First-principles data

Formula  Case  Functional  Remark  Result
B2H6 precursor or reactant on a fluorinated hexagonal wurtzite ZnO(10-10) surface with 11.9 fluorine atoms per nm²  coverage 0.75 per nm², intact  ωB97M-V//r²SCAN+rVV10  not checked against measurements; the surface is metastable, as it has a lower form; at best metastable, as a reacted form is lower in r2SCAN+rVV10  adsorption energy E_ads (negative = exothermic) -0.37 eV
polar orthorhombic ZrO2 (space group 29) with cation-site Mg at 3.12% and compensating O vacancies on 1.56% of the O sublattice  clamped to the polar phase's (111) plane at -2% biaxial strain, in its own lowest orientation, one quasi-random Zr31MgO63 cell  LDA  not checked against measurements  ΔE vs. polar Pca21 film 0.0 meV per formula unit